Simulation summary

Q: What does HSE06 on r2SCAN geometries give for an O atom (neighbours Zn at 1.91 Å (which has 4 O), Zn at 2.07 Å (5 O), In at 2.14 Å (4 O), In at 2.23 Å (5 O); 2.37 Å from the defect) at an O vacancy (charge +1; the missing O was bonded to 2 In and 2 Zn; nearest metals In at 1.9 Å, In at 2.2 Å, Zn at 2.4 Å, Zn at 3.1 Å and Zn at 3.6 Å) in low-density amorphous InGaZnO4 (5.53 g/cm³) (remark: not checked against measurements; a learned potential made the glass; this form is never the stable one in HSE06)?
A: The A_iso(¹⁷O) is -61.6 MHz, the ¹⁷O hyperfine tensor eigenvalue closest to zero is -52.5 MHz, the ¹⁷O HFC tensor principal value of intermediate magnitude is -53.9 MHz and the ¹⁷O HFC tensor principal value of greatest magnitude is -78.3 MHz.

Task: estimate the r2SCAN result for an O atom (neighbours Ga at 1.87 Å (which has 4 O), In at 2.10 Å (3 O), In at 2.22 Å (6 O), In at 2.56 Å (6 O); 4.02 Å from the defect) at an O vacancy holding one H (charge 0; as H on metal; the missing O was bonded to 2 In and 2 Ga; nearest metals Ga at 1.9 Å, Ga at 2.1 Å, In at 2.2 Å, In at 2.6 Å and Ga at 3.4 Å) in indium gallium oxide (amorphous, 2 In per 1 Ga) (remark: not checked against measurements; a learned potential made the glass; it may ionize in a larger cell; this form is never the stable one in HSE06).
Answer: A_iso(¹⁷O) -44.3 MHz, ¹⁷O hyperfine tensor eigenvalue closest to zero -35.7 MHz, ¹⁷O HFC tensor principal value of intermediate magnitude -35.8 MHz and ¹⁷O HFC tensor principal value of greatest magnitude -61.5 MHz

Task: estimate the HSE06 on r2SCAN geometries result for an O atom (neighbours Ga at 1.77 Å (which has 3 O), Zn at 1.96 Å (5 O), Zn at 1.99 Å (4 O); 2.62 Å from the defect) at an O vacancy holding two H (charge +1; as two H on metals; the missing O was bonded to 2 Ga and 1 Zn; nearest metals Zn at 1.8 Å, Ga at 1.9 Å, Ga at 2.2 Å, Ga at 3.0 Å and Ga at 3.3 Å) in gallium zinc oxide (amorphous, 2 Ga per 1 Zn) (remark: a learned potential made the glass; the structure isn't a minimum in HSE06; this form is never the stable one in HSE06).
Answer: A_iso(¹⁷O) -11.4 MHz, ¹⁷O hyperfine tensor eigenvalue closest to zero 3.3 MHz, ¹⁷O HFC tensor principal value of intermediate magnitude 3.4 MHz and ¹⁷O HFC tensor principal value of greatest magnitude -40.8 MHz

Task: estimate the r2SCAN result for an O atom (neighbours Ga at 1.83 Å (which has 4 O), Zn at 1.92 Å (3 O), Zn at 1.97 Å (3 O); 3.11 Å from the defect) at an O vacancy (charge +1; the missing O was bonded to 3 In and 1 Zn; nearest metals Zn at 1.9 Å, In at 2.0 Å, In at 2.4 Å, In at 2.7 Å and Zn at 3.5 Å) in amorphous In-Ga-Zn oxide (In:Ga:Zn = 2:1:1) (remark: not checked against measurements; a learned potential made the glass; this form is never the stable one in HSE06).
Answer: A_iso(¹⁷O) -37.9 MHz, ¹⁷O hyperfine tensor eigenvalue closest to zero -28.3 MHz, ¹⁷O HFC tensor principal value of intermediate magnitude -28.6 MHz and ¹⁷O HFC tensor principal value of greatest magnitude -56.6 MHz